DFT results

AlPd6Hf (space group #123), Ag_Pd defect (next to 4 Hf and 8 Pd), site fraction 1/24 by SevenNet-0 (machine-learned potential) => substitution energy E_sub 1.0 eV
Ir3Ca5O12 (space group #189), Li_Ca defect (6-fold site), site fraction 1/10 by r2SCAN => density of states within about 0.4 eV of the Fermi energy 0.555 states/eV per atom
Al3Ga2AsSb4(010) slab (space group #8), 6.4-Å-thick slab by r2SCAN+D3(BJ)-ATM => calculated E_g^dir 0.558 eV
Ag2TeI6 (space group #162) by MGGAC (remark: doubtful) => directional harmonic mean hole mass ⟨1/m_h*⟩⁻¹ 1.158 m₀
HfTi2SiO8 (space group Cmm2) by PBEsol => volume per atom 10 Å3/atom
Mo4WGe10(010) slab (space group #69), 8.2-Å-thick slab by PBEsol => work function φ 4.4 eV
MgPd7Te2 (space group I4/mmm), neutral Pd interstitial, 30-atom cell, from the pure elements by optB88-vdW (remark: doubtful: it includes the strain energy of another functional's geometry) => E_form 0.7 eV
cubic titanium trialuminide(111) slab, 11.4-Å-thick slab by LDA => density of states within about 0.2 eV of the Fermi energy 0.398 states/eV per atom
MgPbSSe (space group P-6m2) by PBEsol (remark: doubtful) => static dielectric constant ε_0 35
TlKCl4(001) slab (space group #88), 15.1-Å-thick slab by mBEEF => electron affinity 5.2 eV
PbCa2I6 (space group #162), 2D sheet, 3L by r2SCAN => calculated bandgap energy 3.8 eV
SnPbSSe (space group #8), Bi_Sn defect (5-fold site), site fraction 1/6 by optB86b-vdW => calculated maximum gap around the Fermi energy 0.617 eV, calculated electronic gap between occupied and empty levels 0.000 eV
YKTe2(10-10) slab (space group #166), 5.1-Å-thick slab by LDA (remark: doubtful: it includes the strain energy of another functional's geometry) => surface energy σ 0.7 J/m^2
AlAg2 (space group #189), Ag_Al^0 defect (site 2 of 2), periodic cell with 27 atoms by r2SCAN+SOC (remark: doubtful) => density of states within about 0.4 eV of the Fermi energy 0.191 states/eV per atom
ZnCaBa, slab cut parallel to the (100) plane, film thickness ~14 Å, plane indexed on the ordered lattice, Mg replacing the outermost Ca atoms by r2SCAN => density of states within about 0.2 eV of the Fermi energy 0.948 states/eV per atom
BaAgP (space group P63/mmc), (11-20) surface, 11.1 Å film by r2SCAN+SOC => surface energy σ 0.8 J/m^2
W2V (space group #139), Mn_V defect, site fraction 1/9 by HSE06 => substitution energy E_sub 2.1 eV
Pd6Ba2SiAs (space group #166), v_Ba^0 defect, 30-atom supercell, referenced to the pure elements by r2SCAN (remark: doubtful) => E_form 3.6 eV
Co7Fe2Si3 (space group #71) by SevenNet-0 (machine-learned potential) => volume per atom 11 Å3/atom
Al4InAsSb4(11-20) slab (space group #160), 8.7-Å-thick slab by PBEsol => surface energy σ 0.5 J/m^2
WB2 (space group R-3m), (11-20) surface, 7.5 Å film by HSE06 => work function φ 4.9 eV
Bi2CdSrK2 (space group #115) by PET-OMAD-S (machine-learned potential) => bulk modulus K 18 GPa
Y5SiSe5(100) slab (space group #12), 12.1-Å-thick slab by r2SCAN+SOC => work function φ 3.3 eV
Ga2NiRh3(110) slab (space group #123), 4.2-Å-thick slab by r2SCAN => magnetic moment per atom 0.4 μ_B/atom
Ru2WTi3, slab cut parallel to the (110) plane, ca. 9 Å thick by HSEsol => calculated bandgap energy 0.0 eV
RhNi3Ge4 (space group Pm), neutral Ni vacancy (site 1 of 3), 32-atom cell by PBEsol => density of states within about 0.4 eV of the Fermi energy 0.338 states/eV per atom
lead zirconium oxide(001) slab (space group #14), 11.3-Å-thick slab by r2SCAN => calculated E_g^dir 3.592 eV
CoLaSrH6(110) slab (space group #216), 10.3-Å-thick slab by PBEsol+SOC => magnetic moment per atom 0.1 μ_B/atom
lutetium vanadate (space group #15), Ru_Lu defect, site fraction 1/4 by HSE06 => substitution energy E_sub 9.3 eV
AsOF (space group P21/c) by HSE06+D3 => unit-cell edge length a 5.165 Å, unit-cell edge length b 4.577 Å, cell parameter along the c axis 9.312 Å
Ni2Co5Mn3 (space group #123), Ir_Co defect (site 3 of 3), x_Ir = 20% by PBEsol (remark: not the ground state; doubtful) => unit-cell edge length a 2.511 Å, cell parameter along the c axis 17.30 Å, doped-site bond distance d_avg, averaged over the 12 nearest neighbours 2.549 Å, atomic volume change ΔΩ/Ω_0 5.474 %
Sn2Au3Sb2(110) slab (space group #12), 12.1-Å-thick slab by r2SCAN => work function φ 4.5 eV